DFT results

At the r2SCAN on HSE06 geometries level, the Ge_Al-C_Al associate in sapphire (Al2O3) (+1 charge state, S = 1/2, symmetry close to C3) shows a spin population summed over all Al atoms of 0.05 electrons, a spin population summed over all C atoms of 0.69 electrons, a spin population summed over all Ge atoms of 0.00 electrons and a spin population summed over all O atoms of 0.27 electrons.
According to HSE06 hybrid DFT, the N_i-Si_Al associate in wurtzite AlN (space group P63mc, #186) (q = +1, S = 1/2, approximate Cs symmetry) has a spin population summed over all Al atoms of 0.05 electrons, a spin population summed over all N atoms of 0.94 electrons and a spin population summed over all Si atoms of 0.01 electrons.